Simulation summary

According to DFT-r2SCAN, ordered Sn0.5Si0.5 (space group P1, No. 1) (remark: doubtful: it includes the strain energy of another functional's geometry) has an enthalpy of mixing ΔH_mix with respect to pure R-3 silicon and R-3 tin of 127.9 meV atom⁻¹.

At the DFT (LDA) level, ordered Sn0.75Si0.25 (space group P1, No. 1) (remark: doubtful: it includes the strain energy of another functional's geometry) shows an enthalpy of mixing ΔH_mix with respect to pure R-3 silicon and R-3 tin of 73.96 meV atom⁻¹.